- ZnSe (110)–V3Pt interface: r²SCAN interface energy 1.03 J/m^2
- tetragonal AlInAs2 (100) [zincblende (110)]/cubic GaAs (110) heterostructure: r²SCAN+rVV10 with dielectric-dependent hybrid r²SCAN band edges (remark: not checked against measurements) hole barrier from the film into the substrate -0.14 eV, electron barrier from the substrate into the film 0.10 eV
- KTaO3/BiGa0.25Sc0.75O3 on SrTiO3(001): a dielectric-dependent hybrid + spin-orbit coupling (remark: this method failed a lab check: barrier for electrons) electron barrier from the first layer into the second layer 0.798 eV
- Fd-3m La2Zr2O7(110) on P213 FeSi(110): r²SCAN+rVV10 with HSE06 band edges hole barrier from the film into the substrate -2.80 eV, electron barrier from the substrate into the film 1.29 eV
- F-43m BeTe(110) on I-42d ZnSnP2(110), fit 3: r²SCAN+rVV10 with dielectric-dependent hybrid r²SCAN band edges (remark: this method missed its lab check) hole barrier from the film into the substrate -0.14 eV, electron barrier from the substrate into the film 0.80 eV
- Si (100)–TiSi2 interface, with Sb segregated at the interface: r²SCAN with HSE06 band edges (remark: this method failed its lab check) electron Schottky barrier 0.36 eV, hole Schottky barrier 0.76 eV
- CdZnTe2 (001)–Ti2Cu3 interface: r²SCAN with HSE06 band edges (remark: this method failed its lab check) electron Schottky barrier 0.18 eV, hole Schottky barrier 1.30 eV
- film of amorphous B0.9Si0.1O1.55 on GaN: r²SCAN (remark: a learned potential made the glass) mass density of the insulator 1.567 g cm⁻³, gate dielectric optical permittivity ε_opt 1.916